Simulation summary

[r2SCAN+rVV10] Sb₂S₃ (diantimony trisulfide) in P2₁/c, monoclinic: elastic constant C11 = 23.4 GPa, elastic constant C12 = 5.5 GPa, elastic constant C13 = 17.1 GPa, elastic constant C22 = 30.3 GPa, elastic constant C23 = 12.5 GPa, elastic constant C33 = 92.9 GPa
[DFT (r2SCAN)] Ir4ZnB3 in Pmmm: Ir 5d partial density of states at the Fermi level per eV per Ir atom = 0.38, Zn 3d partial density of states at the Fermi level per eV per Zn atom = 0.011, B 2p partial density of states at the Fermi level per eV per B atom = 0.11
[DFT (r2SCAN)] LaZnAl in C2/m, monoclinic: elastic constant C11 = 115 GPa, elastic constant C12 = 26.0 GPa, elastic constant C13 = 23.9 GPa, elastic constant C22 = 117 GPa, elastic constant C23 = 35.1 GPa, elastic constant C33 = 110 GPa
[DFT (r2SCAN)] Hf2Rh2Ag in P4/mbm: electronic density of states N(EF) with SO coupling = 0.66 per eV per atom
[DFT (r2SCAN)] CuAlTeS in Cc, monoclinic: EFG tensor eigenvalue Vzz for Cu = 1.91 ×10²¹ V/m², EFG asymmetry (Cu) = 0.83, magnitude of e²qQ/h at the Cu site = 10.2 MHz, highest NQR transition frequency for Cu = 5.64 MHz, EFG tensor eigenvalue Vzz for Al = -0.53 ×10²¹ V/m², EFG asymmetry (Al) = 0.23
[r2SCAN+rVV10] Y₅Ge₂Bi₂ in Cmce, orthorhombic: EFG tensor eigenvalue Vzz for Ge = 4.10 ×10²¹ V/m², EFG asymmetry (Ge) = 0.15, magnitude of e²qQ/h at the Ge site = 19.4 MHz, highest NQR transition frequency for Ge = 3.23 MHz, EFG tensor eigenvalue Vzz for Bi = -10.5 ×10²¹ V/m², EFG asymmetry (Bi) = 0.77
[r2SCAN+rVV10] LiTlHgTe2 in C2/m: formation energy relative to the convex hull = 30 meV/atom, cohesive energy Ec = 2.45 eV atom⁻¹, ρ = 7.46 g cm⁻³, formation enthalpy with spin-orbit coupling = -0.479 eV atom⁻¹
[r2SCAN+U+rVV10] ZnMn₃O₁₀ in P1̄, triclinic: Zn 3d electron count per atom (filled states) = 9.9, occupied Zn 3d band center relative to the valence band maximum = -4.79 eV, Mn 3d electron count per atom (filled states) = 4.8, occupied Mn 3d band center relative to the valence band maximum = -3.59 eV, O 2p electron count per atom (filled states) = 4.6, occupied O 2p band center relative to the valence band maximum = -3.11 eV
[DFT (r2SCAN)] ordered Sr₀.₅Ca₀.₅ZnSn in P3̄m1, trigonal: wavelength at the reflectance minimum = 420 nm, dip reflectance = 40 %
[DFT (r2SCAN)] ScCo3Zn9 in C2/m: EFG tensor eigenvalue Vzz for Sc = 2.75 ×10²¹ V/m², EFG asymmetry (Sc) = 0.70, magnitude of e²qQ/h at the Sc site = 14.6 MHz, highest NQR transition frequency for Sc = 2.97 MHz
[DFT (r2SCAN)] TmH3 in P-3c1: shear elastic modulus = 64.1 GPa, elastic modulus = 155 GPa, Poisson's ratio (μ) = 0.21, ρ = 8.05 g cm⁻³, hydrostatic bulk modulus = 89.3 GPa, universal anisotropy index (5G_V/GR + KV/KR − 6) = 0.46 [experiment: TmH3 (hexagonal, P-3c1): density = 7.84 g/cm³]
[r2SCAN+rVV10] La4Pd3Te8 in P-4m2: atomic volume = 27.1 Å³/atom
[r2SCAN+U] ZnWF₆ in R3̄, rhombohedral: dNN(W–F) = 1.98 Å, dNN(Zn–F) = 2.02 Å
[r2SCAN + spin-orbit coupling] P₄S₃ (tetraphosphorus trisulfide) in Pnma, orthorhombic: spin-splitting energy ΔE (VB) = 0.00 meV, VB spin-splitting coefficient α = 0.00 eV Å, conduction-electron spin splitting = 0.00 meV, spin-splitting coefficient α for conduction electrons = 0.00 eV Å
[DFT (r2SCAN)] CoNi2InC in P4/mmm: absorptive part of the interband relative permittivity at 0.5 eV = 13, absorptive part of the interband relative permittivity at 0.75 eV = 26, absorptive part of the interband relative permittivity at 1 eV = 27, absorptive part of the interband relative permittivity at 1.25 eV = 24, absorptive part of the interband relative permittivity at 1.5 eV = 19, absorptive part of the interband relative permittivity at 2 eV = 14
[r2SCAN+rVV10] C₂₂H₁₈F₄I₂N₂S₂ in P1̄, triclinic: dNN(C–I) = 2.08 Å